Calculated properties

Compound  Space group  Theory  Result
orthorhombic Nb14WPt  Cmmm  r2SCAN  asymmetry parameter of the electric field gradient at W 0.13; principal EFG component Vzz at the Pt site -6.48 ×10²¹ V/m²; asymmetry parameter of the electric field gradient at Pt 0.15
tetragonal V2NiAu  P4/mmm  r2SCAN  energy by which the best altermagnetic configuration is favored over the best non-altermagnetic one 18 meV per magnetic atom